Calculated properties

When NbSeF₂ (P4/mmm) is calculated with r2SCAN+rVV10, the mean atomic volume is 20 Å³/atom.
When a Nb₂WCoB₃(130) slab (Cmcm) is calculated with r2SCAN meta-GGA, the surface energy σ is 3.2 J/m^2.
When MnAuGe (F4̄3m) is calculated with r2SCAN meta-GGA, the B0 is 95 GPa.
When KSrNbVO₆ (Fddd) is calculated with r2SCAN meta-GGA, the B0 is 186 GPa.
When FeNi₂Ge₂As (Pnma) is calculated with DFT (PBEsol), the magnetic moment is 0.0 μ_B/atom.
We ran r2SCAN meta-GGA on GaMo₃O₆ (P1̄) and found that its mean atomic volume is 14 Å³/atom.
When Sc₄MgMn (F4̄3m) is calculated with DFT (PBEsol), the magnetic moment is 0.0 μ_B/atom.
We ran r2SCAN+DMFT at 600 K with J = 1 eV and a fixed double counting on MoMn (Pm3̄m) (j: 1.0, double counting: fixed, bands: r2scan, kelvin: 600) and found that its minimum of the magnetic-ion character at the VBM and at the CBM (DMFT, 0 if gapless or if the gap is set by a wide band) is 0.00 %.
We ran r2SCAN meta-GGA on MnAu₂Sn₃ (P6₃/mmc) and found that its mean atomic volume is 22 Å³/atom.
We ran r2SCAN meta-GGA on Ag₃Tc₄O₁₆ (P4̄) and found that its computed band gap is 0.0 eV.
We ran r2SCAN+rVV10 on GeSb2Se6 (C2/c) and found that its computed band gap is 1.4 eV.
When MnMoF₅ (C2/c) is calculated with r2SCAN+U, the formation energy is -2.8 eV/atom.